With PBEsol on HSE06 geometries, we obtain for Fe on Si's site in 4H-SiC in P63mc (4H polytype, charge +1, spin 3/2, on the hexagonal site of Si, about C3v symmetry, nucleus: Si with 4 C at 1.87 to 1.91 Å, 3.09 Å from the atom with the most spin, mean of 6 alike) (remark: the ground state is unsure; not a gapped ground state in this method) a spin density integrated over the atom's Voronoi cell of 0.015 electrons.
Calculations on a vacancy of Hf in monoclinic HfO2 in P21/c (charge +1, spin 1/2, about C1 symmetry, nucleus: Hf with 7 O at 2.01 to 2.36 Å, 2.1 Å from the atom with the most spin) with HSE (remark: a lower, rearranged state exists; the state is in doubt) yield a spin density integrated over the atom's Voronoi cell of -0.014 electrons, a s-orbital spin population in the atom's PAW sphere of -0.001 electrons and a d contribution to the site's PAW-sphere spin magnetisation of -0.014 electrons.
With r2SCAN on HSE06 geometries, we obtain for Nb in an interstitial position in diamond cubic silicon (charge +1, spin 1, about C3v symmetry, nucleus: Si with 4 Si at 2.33 to 2.44 Å and 1 Nb at 2.49 Å, 2.49 Å from the atom with the most spin, mean of 3 alike) (remark: sensitive to the k-mesh) a spin density integrated over the atom's Voronoi cell of 0.042 electrons.
With HSE, we obtain for the complex formed by a Si-on-N antisite and a N monovacancy in β-silicon nitride in P6_3/m, hexagonal (charge +1, spin 1/2, on the N site with 3 Si at a mean 1.73 Å and the N site with 3 Si at a mean 1.74 Å, about C1 symmetry, nucleus: Si with 4 N at 1.72 to 1.73 Å, 2.9 Å from the atom with the most spin) a spin density integrated over the atom's Voronoi cell of 0.011 electrons, a s-orbital spin population in the atom's PAW sphere of 0.003 electrons, a p-projected spin magnetization within the atom's PAW sphere of 0.005 electrons and a d contribution to the site's PAW-sphere spin magnetisation of 0.002 electrons.
With HSE, we obtain for the complex formed by a substitutional P impurity at the Si site and a Si monovacancy in alpha-quartz silica in P3_221, trigonal (charge 0, spin 1/2, about C1 symmetry, nucleus: Si with 4 O at 1.61 to 1.62 Å, 3.11 Å from the atom with the most spin) a spin density integrated over the atom's Voronoi cell of 0.000 electrons.
Calculations on the complex formed by an O-on-N antisite and a N monovacancy in orthorhombic disilicon dinitride oxide (Si2N2O) in Cmc2_1, orthorhombic (charge -1, spin 1/2, about C1 symmetry, nucleus: Si with 1 O at 1.65 Å, 2 N at 1.75 to 1.77 Å and 1 Si at 2.25 Å, 2.25 Å from the atom with the most spin) with PBEsol on HSE06 geometries yield a spin density integrated over the atom's Voronoi cell of 0.075 electrons.